DFT results

We ran PBE+D3(BJ) on MoSe2Te2W [P3m1] and found that its a is 3.387 Å, its c-axis lattice parameter is 13.20 Å, its mass density is 8.773 g/cm^3, its ⟨d_NN⟩ is 2.600 Å, its shortest Se–neighbor distance in the first coordination shell is 2.539 Å and its longest Se bond length in the first coordination shell is 2.547 Å.

We ran PBEsol on CGeSiSn [Pmm2] (at 8 GPa) and found that its N(E) within ~0.2 eV of E_F is 0.239 states/eV per atom and its mean Fermi velocity ⟨v_F⟩ is 8.850 10⁵ m/s.